C dangling bond (backed by three C, a C on a Si site of the top layer) with added O near the interface of SiO2 on the polar faces of 4H-SiC (model 4), depth 1.1 Å in the 4H-SiC, SiO2 on Si-face (0001), interface 1; HSE06 (remark: one site in one model; a lower structure may be missing; the defect moves or rebonds away from this site; its depth differs with its charge; this method missed its lab check); ε(0/-1) − E_VBM, 4H-SiC 1.76 eV